Computed values

formula  case  functional  remark  vibrational frequency in the harmonic approximation [cm^-1]
alpha-cristobalite SiO2 (101) surface carrying 4.9 × 10¹⁴ single silanols/cm²  band of the Hf-O stretch of OH bonded to Hf (one mode per cell) at the reacting site after the step Hf-O-H* + AlMe3 → Hf-O-AlMe2* + CH4 (earlier: HfCl4 binds at O-H and loses Cl as HCl, then H2O replaces the grafted group's Cl with OH, releasing HCl (three times)), lateral cell size 1.6 nm²  PBEsol  such values missed their lab check in r2SCAN+rVV10; the product may have lower forms; less sure, as it couples to atoms that were held  604